Calculated properties

HSE06-D3(BJ)//r2SCAN+rVV10 with a ωB97M-V cluster correction predicts that the reaction O-SiH2I* + NH2 → O-SiHI* + NH3 (hydrogen abstraction by a radical; following O-H* + SiH2I2 → O-SiH2I* + HI; the grafted Si is bonded to one O of the surface) on SiO₂(101) (α-cristobalite, 4.9 single silanols/nm²) (calculated in a cell of 1.63 square nanometers) (remark: not checked against measurements; no other adsorption site was searched) has an adsorption energy before reaction (negative if bound) of -0.58 eV.